(31-40) 180° domain wall in wurtzite GaN, an IDB* with a kink every 3½ cells, whose step moves those kinks, at +3% biaxial strain across the polar axis by HSE06 on r2SCAN+rVV10 geometries (remark: not checked against measurements; small changes of the gap are unreliable) -> computed VBM–CBM gap (of a single domain, on the supercell's k-mesh) 2.80 eV, computed VBM–CBM gap (with the walls, on the supercell's k-mesh) 2.77 eV, valence band edge relative to the single-domain value 0.04 eV, conduction-band edge shift relative to a single domain 0.01 eV
tetragonal (P42/nmc) HfO2 with La on 12.5% of the cation sites and Ta on 12.5% of the cation sites, stress-free, one quasi-random Hf24La4Ta4O64 cell by DFT-HSE06 (remark: not checked against measurements; the tetragonal cell is distorted, and is tetragonal only on average) -> computed VBM–CBM gap (counting any defect levels) 5.39 eV
tetragonal polymorph of ZrO2 (P42/nmc) with 3.12% of its cation sites taken by Ca and 6.25% by Nb, stress-free, one quasi-random Zr29Nb2CaO64 cell by DFT (LDA) (remark: not checked against measurements) -> computed VBM–CBM gap (counting any defect levels) 3.44 eV
polar Pca2₁ orthorhombic ZrO2, clamped to the polar phase's (001) plane at +2% biaxial strain, in its own lowest orientation by HSE06 on r2SCAN+rVV10 geometries (remark: not checked against measurements) -> computed VBM–CBM gap 5.41 eV
P21/c monoclinic phase of ZrO2 with In dopants at 6.25% of cation sites and charge-neutralizing O vacancies at 1.56% of sites, clamped to the polar phase's (001) plane at 0% biaxial strain, in its own lowest orientation, one quasi-random Zr30In2O63 cell by HSE06 on r2SCAN+rVV10 geometries (remark: not checked against measurements) -> computed VBM–CBM gap (counting any defect levels) 4.91 eV
sphalerite-structure GaN:(Zn,Ti) with 12.5 at.% Zn and 12.5 at.% Ti relative to all cations, stress-free, one quasi-random Ga36Zn6Ti6N48 cell by r2SCAN+rVV10 (remark: the same calculation in HSE06 missed its lab check) -> computed VBM–CBM gap (counting any defect levels) 2.06 eV
anatase TiO2 co-doped with 1 Ga and 1 V on Ti sites per 8 formula units, lowest arrangement found, stress-free, space group P-42m by DFT (LDA) (remark: not checked against measurements) -> computed VBM–CBM gap 2.04 eV
orthorhombic Pca2_1 ZrO2:Ce with Ce on 12.5% of cation sites and the dopants put into adjacent cation planes in turn, the planes normal to the polar phase's c axis, stress-free, Zr28Ce4O64 cell by HSE06 on r2SCAN+rVV10 geometries (remark: not checked against measurements) -> computed VBM–CBM gap (counting any defect levels) 3.87 eV